Computed values

Task: estimate the PBEsol on HSE06 geometries result for N on O's site next to N on O's site in HfZrO4 in Pc (polar orthorhombic phase, Hf and Zr in alternate (001) planes, charge +3, spin 1/2, on the O site with 2 Hf and 1 Zr at a mean 2.11 Å and the O site with 2 Hf and 2 Zr at a mean 2.19 Å, about C1 symmetry).
Answer: total spin population on the Hf atoms 0.05 electrons, total spin population on the N atoms 0.70 electrons, total spin population on the O atoms 0.16 electrons and total spin population on the Zr atoms 0.08 electrons

Task: estimate the PBEsol on HSE06 geometries result for a mercury dopant on a hafnium site in monoclinic HfO2 in P21/c, monoclinic (charge -1, spin 1/2, about C1 symmetry).
Answer: total spin population on the Hf atoms 0.00 electrons, total spin population on the Hg atoms 0.20 electrons and total spin population on the O atoms 0.80 electrons

Q: What does DD-PBE0 on HSE06 geometries give for a titanium dopant on a hafnium site neighboring an oxygen-site vacancy in HfSiO4 in I41/amd, tetragonal (charge -1, spin 1/2, about Cs symmetry)?
A: The total spin population on the Hf atoms is 0.00 electrons, the total spin population on the O atoms is 0.06 electrons, the total spin population on the Si atoms is -0.01 electrons and the total spin population on the Ti atoms is 0.95 electrons.